Simulation summary

Formula & Case & Theory & Remark & Defect-to-electrode electron transfer (Bader charge analysis) & QTAIM atomic charge of F [e] \\
\hline
interstitial F in a stack of monoclinic HfO2(010) between TiN(001) electrodes with 3.7 more O per nm² & 2.6 Å from the electrode's outer plane at interface 1, 9.4×10¹³ per cm² & LAK & one site in one model & -0.41 & -0.78 \\